DFT results

Crystal, Space group, System, Method, Remark, Result, experimental value
MnFe3PdNi, Pm, -, PBEsol+DMFT, -, largest paramagnetic-state d-shell local moment at long times 2.269 Bohr magnetons; largest equal-time local magnetic moment of any d shell 2.916 Bohr magnetons, -
TiNbPd₄Al₂, P-3m1, "superlattice, 2/2 stacking", MS-PBEl, doubtful: it includes the strain energy of another functional's geometry, formation enthalpy -0.67 eV atom⁻¹, -
HfRuGe, P-6m2, -, HSE06, -, cell volume per atom 16.5 A^3/atom, -
MgCdHg₂Se₄, Pmm2, -, PET-OMAD-S (machine-learned potential), -, GH 13.54 GPa; Young's modulus E in the Hill approximation 37.19 GPa; highest phonon frequency at q = 0 for the cell used in the calculation 281.1 1/cm; ν (Hill average) 0.373; vL (polycrystal) 3.248 km s⁻¹; vt (polycrystal) 1.462 km s⁻¹, -
ScCu₂, Imma, -, r2SCAN, -, average DOS within approximately ±0.4 eV of the Fermi level 0.643 states/eV per atom, -
Rh₆CoNi, Pmma, "superlattice, 2/2 stacking", MACE-MPA-0 (machine-learned potential), -, GH 128.3 GPa; Young's modulus E in the Hill approximation 329.1 GPa; ν (Hill average) 0.283; vL (polycrystal) 6.143 km s⁻¹; vt (polycrystal) 3.381 km s⁻¹; elastic-constant Debye temperature TD 470.1 K, -
MoWAl10, P321, 2 + 2 superlattice, rSCAN, -, formation enthalpy -0.23 eV atom⁻¹, -
SnGeSTe, R3m, -, MACE-MPA-0 (machine-learned potential), -, elastic modulus C44 15.85 GPa; highest phonon frequency at q = 0 for the cell used in the calculation 199.4 1/cm; ν (Hill average) 0.317; vL (polycrystal) 3.194 km s⁻¹; vt (polycrystal) 1.655 km s⁻¹; elastic-constant Debye temperature TD 182.9 K, -
1T-NbS₂, -, -, r2SCAN, -, average DOS within approximately ±0.4 eV of the Fermi level 0.520 states/eV per atom, -
post-perovskite MgGeO₃, Cmcm, -, PBEsol, -, me* 0.28 m₀, -
TiMoS₂Se₂, P3m1, -, mBEEF, doubtful: it includes the strain energy of another functional's geometry, formation enthalpy -0.91 eV atom⁻¹, -
BiSeCl, P6₃mc, -, rev-vdW-DF2, -, cell volume per atom 29.8 A^3/atom, -
CeIrSi, I4₁md, -, r2SCAN, -, formation enthalpy -0.99 eV atom⁻¹, -
ordered Sn₀.₅Ge₀.₅S₂, P222₁, "superlattice, 2/2 stacking", PBEsol, doubtful, reciprocal of the direction-averaged inverse hole effective mass 0.588 m₀, -
GdInO₃, P3m1, "superlattice, 1/1 stacking", TASK, -, net spin moment 1.40 μB/atom, -
Ba2Au2GaSn, P21/c, 2 + 2 superlattice, r²SCAN+SOC, doubtful: it includes the strain energy of another functional's geometry, formation enthalpy -0.69 eV atom⁻¹, -
PtCu3, I4/mmm, -, EAM (force field), -, cell volume per atom 11.8 A^3/atom, -
Ta₄MoWFe₂, P4/mmm, "superlattice, 2/2 stacking", LDA, -, average DOS within approximately ±0.4 eV of the Fermi level 0.745 states/eV per atom; electron spin polarization in an energy window around EF 10.48 %; μ_orb of the most magnetic element 0.047 Bohr magnetons, -
MnVRh₂, P4/mmm, "superlattice, 2/2 stacking", PBEsol, not the ground state, cell volume per atom 12.8 A^3/atom, -
Ta2Cr3Co, R-3m, -, MACE-MPA-0 (machine-learned potential), -, incompressibility 204 GPa, -
LiMgYAg, F-43m, "superlattice, 1/1 stacking", HSE06, -, cell volume per atom 22.4 A^3/atom, -
MgGeSbAs, P-4, 2 + 2 superlattice, PET-MAD-S 1.6 (machine-learned potential), -, formation enthalpy -0.22 eV atom⁻¹, -
Th₂SnPbS₆, P-1, "superlattice, 2/2 stacking", HSE06, -, formation enthalpy -1.48 eV atom⁻¹, -
LaFeGe, P4/nmm, -, r2SCAN, -, formation enthalpy -0.34 eV atom⁻¹, -
Ni2GaSnAl, P2/m, 1 + 1 superlattice, PBEsol, -, cell volume per atom 14.8 A^3/atom, -
Lu₂SbBi, R-3m, -, AM05, doubtful: it includes the strain energy of another functional's geometry, formation enthalpy -0.84 eV atom⁻¹, -
wolframite-type MnWO₄, -, -, HSE06+BSE, not the ground state, binding energy of the lowest Q = 0 exciton 0.412 eV; refractive index n at 589 nm with electron-hole interaction 2.433, "refractive index 2.22 (huebnerite, at 589 nm)"
FeCo₄ZnGa₂, P4/mmm, -, r2SCAN, doubtful, elastic modulus C44 135.2 GPa; highest phonon frequency at q = 0 for the cell used in the calculation 291.4 1/cm; μ_orb of the most magnetic element 0.038 Bohr magnetons; ν (Hill average) 0.291; vL (polycrystal) 5.561 km s⁻¹; vt (polycrystal) 3.021 km s⁻¹, -
Lu₂NiIrAl₄, C2/m, "superlattice, 2/2 stacking", MACE-MPA-0 (machine-learned potential), -, cell volume per atom 17.6 A^3/atom, -
VCrPt2, P4/mmm, 4 + 4 superlattice, PBEsol, -, formation enthalpy -0.35 eV atom⁻¹, -
LaYIr₂Zn, Pmmm, "superlattice, 1/1 stacking", SevenNet-0 (machine-learned potential), -, formation enthalpy -0.71 eV atom⁻¹, -
LaAgO₂, P2/c, -, HSE06+BSE, -, refractive index n at 589 nm with electron-hole interaction 2.308, -